1. rhombohedral Bi2Se3 (space group R-3m), Br on Se's site, on the 6c site with 3 Bi neighbours at a mean 2.85 Å: r²SCAN+rVV10 bromine Bader net charge at a total defect charge of +1 -0.53 e
2. ordered GeSe<sub>0.25</sub>S<sub>0.75</sub> (space group P-1), substitutional Br impurity at the S site (Br<sub>S</sub>), ordered-alloy cell, site 2i, Ge coordination number 3, mean interatomic distance to these Ge atoms 2.44 Å: r²SCAN+rVV10 bromine Bader net charge at a total defect charge of +1 -0.50 e, bromine Bader net charge at a total defect charge of -1 -0.54 e